Relaxed structures from a DFT study of Zn on Hf's site near the interface of amorphous HfO2 on amorphous InGaZnO4

They can include metastable forms and reference structures, such as a clean host or a free molecule. Learned potentials proposed many of the starting structures, and made any amorphous part.

A periodic cell (Ga40Hf79In40O320Zn41, charge +2), relaxed in HSE06:
520
Lattice="11 11 0 -11 11 0 0 0 26.3517" pbc="T T T"
O -4.942 8.44 0.034
O -3.052 12.047 0.012
In 1.747 9.378 0.226
O 5.431 11.073 0.249
O 6.105 8.465 0.292
In 1.674 20.231 0.322
O 0.37 1.26 0.381
O 4.393 5.873 0.439
O 4.417 16.646 0.371
O -6.213 11.19 0.456
O -7.543 8.241 0.599
O 3.481 8.394 0.641
Ga 0.882 15.271 0.666
Ga 0.815 4.432 0.757
O -0.658 5.72 0.917
In -1.357 13.046 0.893
O -0.579 16.533 0.874
In -1.448 2.279 1.019
Zn 5.273 13.036 0.987
Zn -5.982 13.067 1.028
O 0.176 8.086 1.125
O 0.133 18.902 1.134
O -3.369 9.801 1.447
O 7.881 9.989 1.508
Zn 6.897 7.304 1.641
Zn -4.004 7.704 1.668
O -3.797 16.328 1.669
O -3.816 5.588 1.756
In -6.224 9.615 1.77
In 4.905 9.611 1.779
O 0.805 10.37 1.839
O 1.84 5.559 1.921
In -1.288 9.621 1.903
In 1.95 12.082 1.884
O 0.735 13.802 1.934
O 1.891 16.324 1.899
Zn -3.766 11.634 1.959
In -1.251 20.364 1.992
O 0.747 21.167 1.992
In -9.432 12.156 2.102
In 3.703 17.576 2.115
O 0.813 3.183 2.215
In 3.631 6.677 2.218
Zn 7.399 11.701 2.213
O -7.556 13.146 2.235
O 3.705 13.182 2.166
O 6.684 13.488 2.191
Ga -1.987 16.454 2.226
Ga -2.007 5.658 2.3
O -2.28 18.402 2.348
O -2.208 7.585 2.381
O -4.481 13.397 2.355
Ga 0.66 6.907 2.476
Ga 0.69 17.676 2.454
O -1.73 11.796 2.606
O -1.767 14.603 2.642
O -1.792 3.832 2.703
O -5.68 7.816 2.761
O 5.35 7.787 2.825
O -7.827 10.442 2.836
O 3.29 10.523 2.769
O 9.27 12.109 2.847
Zn 2.809 3.833 2.929
Zn 3.03 14.821 2.874
Zn -4.891 15.194 2.903
Zn 6.279 15.222 2.901
O 2.027 18.758 3.047
O 2.016 7.948 3.104
O -5.175 10.877 3.327
O 4.435 4.9 3.44
O 5.921 10.889 3.37
O 4.568 15.932 3.445
Ga -9.272 9.534 3.575
Ga 1.698 9.718 3.571
O -0.53 16.873 3.604
O -0.515 6.103 3.683
Zn -6.83 11.953 3.671
Zn 4.277 11.967 3.723
Zn -2.937 13.446 3.809
In 0.121 14.794 3.772
In 0.06 4.067 3.953
O -0.68 9.359 3.951
Zn 8.359 13.565 4.033
O -0.81 20.258 4.037
O 1.259 11.651 4.092
O -9.848 11.671 4.162
O 2.02 15.036 4.519
O -3.317 6.048 4.566
In -1.894 7.701 4.581
In -0.789 11.407 4.611
O -3.376 16.982 4.551
In -1.942 18.549 4.577
O 1.965 4.118 4.69
In -5.227 7.198 4.721
In 10.167 11.313 4.676
In 5.762 7.215 4.789
Ga -4.198 10.426 4.788
O 3.666 6.872 4.946
O -3.76 8.696 4.948
Ga 6.836 10.386 4.88
O 7.255 8.654 5.019
O -4.278 14.291 5.015
O 6.806 14.306 4.998
O 3.672 17.85 4.967
O -2.844 11.712 5.185
O -0.742 13.615 5.202
O -0.876 2.776 5.259
O 8.181 11.64 5.329
O -8.959 9.415 5.417
O 2.162 9.525 5.408
O -7.284 12.686 5.396
O 3.766 12.762 5.383
In 3.632 15.852 5.543
In 3.635 4.883 5.572
Ga -3.738 4.849 5.896
Ga -3.776 15.807 5.907
Ga 2.997 8.065 6.121
In -8.995 11.638 6.116
In 2.048 11.646 6.099
Zn -5.601 13.157 6.062
Zn 5.464 13.176 6.069
Ga -8.001 8.026 6.158
O -5.369 5.624 6.296
O 5.615 5.629 6.325
O -5.035 11.1 6.3
O 5.937 11.097 6.329
O -1.125 7.548 6.527
O -0.018 10.743 6.498
O -1.098 18.477 6.49
O -0.023 21.737 6.548
O -6.256 8.487 6.727
O 4.747 8.473 6.746
Zn 0.368 8.809 6.816
Zn 0.362 19.777 6.795
Ga -0.397 3.087 7.013
Ga -0.357 14.046 6.953
Ga -3.277 11.98 7.06
Ga 7.731 11.959 7.154
O -2.685 4.897 7.414
O 1.799 7.462 7.354
O 0.063 15.758 7.441
O -2.689 15.879 7.397
O 1.806 18.438 7.4
O 0.041 4.804 7.479
Ga 4.866 10.146 7.491
Ga -6.132 10.163 7.457
O 0.975 1.944 7.62
O 3.282 4.543 7.591
Ga -1.281 6.124 7.632
O 1.011 12.923 7.599
O 3.285 15.526 7.56
Ga -1.258 17.07 7.611
Zn -5.456 6.973 7.723
O -7.884 10.702 7.697
O 3.135 10.732 7.724
O -1.811 13.164 7.749
O 6.475 13.249 7.712
O -4.535 13.253 7.685
O -1.814 2.165 7.826
Zn 5.532 6.97 7.763
O -2.557 10.593 8.037
Zn 1.731 5.641 8.091
O 8.457 10.581 8.122
Zn 1.734 16.614 8.1
In -0.622 11.385 8.424
In 10.392 11.386 8.478
O -3.817 7.298 8.682
O 7.177 7.271 8.714
In -3.215 3.469 8.947
O 0.578 9.539 8.856
In -3.212 14.449 8.924
O 0.576 20.527 8.857
O -5.263 10.43 9.024
O 5.754 10.409 9.046
Zn 2.006 2.272 9.184
Zn 2.029 13.26 9.165
Ga 4.18 4.54 9.275
O 4.498 6.44 9.295
In -3.463 9.214 9.253
In 7.549 9.177 9.295
Ga -8.643 9.996 9.26
Ga 2.361 10.001 9.264
Ga 4.196 15.541 9.257
O 4.507 17.442 9.262
O -0.768 17.658 9.343
O -0.783 6.684 9.372
Zn -5.519 12.404 9.45
Zn 5.497 12.389 9.465
O 3.937 13.689 9.539
O -7.089 13.69 9.562
O -7.378 8.907 10.001
O 3.616 8.902 10.012
O -4.911 15.473 10.012
O 6.101 15.493 10.004
O 2.381 5.404 10.128
Ga -0.129 8.347 10.095
O 2.399 16.403 10.113
Ga -0.115 19.315 10.081
O -8.872 11.469 10.283
O 2.149 11.472 10.285
O -3.832 12.948 10.271
O 7.168 12.963 10.302
O -0.908 11.919 10.38
O 10.081 11.908 10.433
In -4.675 6.609 10.536
Ga 3.152 18.142 10.546
In 6.313 6.587 10.569
Ga 3.142 7.138 10.571
O -1.758 9.051 10.597
O -2.011 14.961 10.601
O -1.737 20 10.62
O -2.035 3.971 10.655
Ga -1.398 5.693 10.819
Ga -1.398 16.684 10.793
O 1.361 13.759 10.943
O 1.331 2.753 10.971
O 1.371 7.899 11.08
O -4.543 8.784 11.072
O 6.464 8.765 11.101
Ga 4.899 9.835 11.105
Ga -6.108 9.853 11.096
O 1.385 18.899 11.073
O -5.987 11.677 11.295
O 5.028 11.658 11.302
In -2.669 11.678 11.353
In 8.311 11.681 11.394
Zn 0.641 11.611 11.546
Ga 1.687 4.412 11.642
O -2.847 6.455 11.626
Zn -10.366 11.593 11.581
In -7.642 12.839 11.587
In 3.386 12.849 11.561
Ga 1.703 15.411 11.633
O -2.844 17.423 11.631
Zn -4.237 14.359 11.688
Zn 6.821 14.385 11.708
O -0.021 5.198 11.926
O -6.449 6.74 11.877
O 4.533 6.725 11.898
O -0.016 16.199 11.899
O 3.499 14.916 12.137
O 3.456 3.908 12.175
In -1.128 3.237 12.498
In -2.437 8.463 12.537
O 0.265 9.942 12.547
In -1.147 14.249 12.46
In -2.418 19.442 12.559
O 0.271 20.944 12.587
O -6.793 9.423 12.77
O 4.223 9.4 12.782
Ga 4.452 5.204 12.899
O -3.074 13.18 12.874
O 7.941 13.172 12.918
Ga 4.477 16.215 12.874
Ga 1.028 8.318 12.958
O -2.929 10.522 12.996
O 8.098 10.507 13.037
Ga 1.044 19.321 12.954
O -0.238 1.548 13.222
O -0.236 12.57 13.172
O -4.828 15.519 13.16
O 6.208 15.544 13.164
O -8.372 12.014 13.344
O 2.631 12.01 13.294
O 1.987 6.683 13.444
O -0.636 7.481 13.355
Zn -5.497 8.242 13.428
O 2.005 17.69 13.427
O -0.616 18.475 13.351
Zn 5.52 8.246 13.477
O 1.121 3.898 13.624
O 1.176 14.922 13.573
Zn -3.258 16.795 13.709
Zn -3.238 5.834 13.757
O 7.226 7.638 13.849
O -3.785 7.662 13.844
Zn -0.74 10.727 13.927
O -1.635 4.609 14.014
Zn 10.258 10.71 13.979
O -1.609 15.612 13.988
Hf 0.213 5.728 14.137
Zn 3.258 10.322 14.121
Hf 0.225 16.725 14.117
Zn -7.745 10.31 14.154
Hf 1.428 13.12 14.427
Hf 1.403 2.102 14.485
Hf -3.582 11.995 14.599
Hf 7.433 11.963 14.642
O 4.247 5.5 14.726
O 1.84 8.845 14.725
O 4.266 16.5 14.702
O 1.842 19.846 14.729
O 5.668 13.242 15.047
O -5.351 13.271 15.088
Hf 2.985 7.126 15.249
Hf 3 18.126 15.226
O -6.28 8.212 15.278
O 4.718 8.182 15.32
O -2.05 10.902 15.361
O 8.956 10.867 15.433
Hf -5.33 15.245 15.421
Hf 5.684 15.222 15.37
O 0.665 11.313 15.479
O -10.356 11.287 15.56
O -3.663 5.22 15.745
O -4.931 10.842 15.683
O 6.087 10.817 15.717
O -2.557 13.376 15.681
O -3.652 16.197 15.663
O 1.647 5.66 15.824
O 8.438 13.34 15.762
O 2.878 13.598 15.807
O 1.658 16.664 15.808
O -0.793 6.002 15.931
O -8.134 13.593 15.86
O 0.112 13.798 15.907
O -0.783 17.017 15.911
O 0.085 2.748 15.977
O 3.341 10.729 16.031
O -7.684 10.718 16.089
Hf -1.788 4.246 16.204
Hf -1.816 15.285 16.18
Hf -6.481 12.242 16.514
Hf -0.994 12.169 16.528
Hf 4.519 12.252 16.489
Hf -1.013 1.117 16.636
Hf -5.107 9.028 16.688
Hf -9.665 9.71 16.712
Hf 1.319 9.733 16.674
Hf 5.843 9.022 16.753
O -3.432 8.049 16.87
O 7.56 8.114 16.954
O 2.425 7.842 17.122
O -0.166 8.25 17.118
O 2.457 18.858 17.087
O -0.165 19.244 17.184
O 5.359 15.213 17.29
Hf 0.624 6.403 17.448
Hf 1.758 14.314 17.435
O -5.597 15.305 17.369
Hf 0.628 17.384 17.436
Hf 1.762 3.33 17.489
O -0.115 15.331 17.64
O -0.101 4.321 17.657
O -5.841 7.387 17.839
O -0.526 10.597 17.765
O 5.125 7.395 17.922
O 10.441 10.566 17.898
O -2.661 4.555 17.976
O 5.852 12.431 18.012
O -5.149 12.484 18.019
O -2.689 15.645 17.957
Hf -4.183 6.062 18.071
Hf -1.936 8.751 18.09
O -1.669 12.997 18.241
O 3.473 13.248 18.215
Hf -4.263 17.091 18.215
Hf -1.938 19.759 18.167
O 2.257 10.224 18.327
O -7.533 13.259 18.266
O -1.652 1.927 18.383
O -5.872 9.918 18.432
O -8.817 10.199 18.427
O 5.098 9.909 18.495
O -3.038 10.398 18.516
O 2.116 16.083 18.521
O 2.125 5.12 18.555
O 1.033 12.923 18.595
O 1.044 1.98 18.712
O 7.979 10.397 18.687
Hf -7.333 8.451 18.908
Hf 3.54 8.48 18.991
O -2.829 7.143 19.126
Hf 5.224 14.186 19.098
Hf -5.809 14.205 19.163
O -2.876 18.212 19.245
Hf -1.133 3.731 19.314
O -0.386 6.098 19.317
Hf -1.189 14.796 19.285
O -0.387 17.113 19.337
O 1.785 18.636 19.541
O -5.12 5.243 19.618
Hf -1.322 11.423 19.567
Hf 2.548 11.82 19.622
O 1.658 7.745 19.653
Hf 6.293 11.24 19.71
Hf -4.662 11.271 19.683
Hf -8.434 11.85 19.699
Hf 9.648 11.372 19.758
O -5.149 16.265 19.753
O -1.023 8.954 19.939
O 6.84 13.418 20.134
O -4.166 13.499 20.143
O -0.971 19.924 20.073
O -6.439 12.263 20.347
O 4.54 12.26 20.325
Hf 1.409 16.676 20.343
Hf 1.399 5.749 20.376
O -2.335 4.723 20.548
O -2.362 15.802 20.54
O -6.644 7.59 20.579
O 4.209 7.557 20.648
O -7.931 9.844 20.577
O 2.947 9.905 20.604
O 0.498 11.157 20.577
O 0.437 4.022 20.733
O -10.475 11.097 20.665
O -1.287 13.187 20.669
O 4.14 14.836 20.703
O 0.432 14.99 20.709
Hf 1.006 20.032 20.739
O -1.326 2.18 20.839
O -6.817 14.81 20.842
Hf -1.719 6.641 20.867
O -2.872 11.174 20.87
Hf -1.725 17.746 20.926
Hf 0.787 9.102 20.991
O 8.108 11.086 21.107
O 2.261 12.968 21.318
O -4.957 9.908 21.374
O 5.864 9.868 21.365
O -8.729 12.955 21.422
Hf 4.736 16.699 21.504
Hf 4.652 5.728 21.647
Hf -3.442 3.443 21.697
O 0.175 7.022 21.72
Hf -3.509 14.574 21.694
O 0.224 18.067 21.691
O -3.09 7.798 21.763
Hf 0.368 13.166 21.807
Hf 0.378 2.249 21.94
O 2.609 17.018 21.906
O 2.534 5.908 22.016
O -3.029 18.933 21.977
O -4.439 5.15 22.21
Hf -6.669 9.206 22.154
Hf 4.107 13.349 22.226
Hf 4.084 9.202 22.255
Hf -3.007 9.738 22.293
O -4.491 16.226 22.328
Hf -6.886 13.337 22.368
O -0.898 9.505 22.535
O 2.054 8.695 22.61
Hf 7.484 9.829 22.55
O 1.877 19.85 22.598
O -2.016 5.68 22.849
O -6.909 11.219 22.783
O 4.14 11.247 22.823
O 6.124 13.441 22.829
O -2.003 16.657 22.82
O -4.837 13.416 22.889
O -5.83 7.332 22.973
O 5.044 7.405 23.058
O -2.25 13.844 23.101
O 4.153 15.291 23.131
O -2.332 2.874 23.309
O 4.13 4.278 23.28
O 0.62 11.763 23.393
Hf 1.54 17.941 23.42
O 0.472 0.935 23.524
Hf -3.744 6.716 23.459
Hf 1.526 6.961 23.458
O 9.563 9.689 23.521
O 0.398 14.319 23.465
O 0.378 3.453 23.551
Hf -3.699 17.7 23.587
Zn -10.088 10.105 23.848
O -2.454 11.105 23.937
O -3.709 8.763 24.006
O 3.178 13.109 24.143
O 6.729 11.18 24.171
Hf -1.315 15.338 24.241
Hf -1.324 4.45 24.334
O 7.077 8.668 24.288
O -6.926 9.17 24.313
Hf -0.552 10.38 24.329
O -7.792 13.043 24.364
O 4.077 9.383 24.494
Hf -3.6 12.888 24.465
O 0.186 16.846 24.512
O 0.089 6.053 24.609
Hf 7.197 13.213 24.645
O 3.008 17.301 24.622
O 2.995 6.476 24.71
O -4.872 11.283 24.654
O -5.113 5.821 24.808
O 9.46 10.146 24.83
Hf -6.937 11.155 24.806
Hf 4.212 11.367 24.816
O 0.65 8.648 24.889
Hf 1.213 13.041 24.918
O -5.064 16.93 24.928
O 0.765 19.324 24.91
Hf 1.184 2.089 25.062
Hf 3.989 15.358 25.091
Hf 3.939 4.485 25.248
O -2.537 6.473 25.245
Hf -6.393 7.417 25.242
O -2.413 17.284 25.21
Hf 4.665 7.525 25.317
O -8.9 10.847 25.422
O -2.849 14.582 25.398
O -2.923 3.824 25.543
O 5.367 13.745 25.529
Hf -3.652 9.969 25.695
O -1.67 9.27 25.835
Hf -0.721 18.098 25.785
O -1.734 20.062 25.804
O -0.378 3.459 25.95
Hf -0.832 7.315 25.869
Hf 7.292 10.044 25.865
O -0.113 11.734 25.88
O -5.593 14.224 25.892
O -0.3 14.284 25.881
O 2.255 14.663 25.93
O 2.185 3.792 25.998
O 2.515 11.405 26.041
O 8.095 12.149 26.201
Zn -4.213 15.697 26.226
Zn -3.985 5.261 26.258
